Simulation summary

formula; symmetry; system; functional; computed minimum direct band gap [eV]
Al3ScN4; R3m, #160; -2.25% biaxial strain in the (11-20) plane, other dimensions held; DD-r2SCANH; 5.112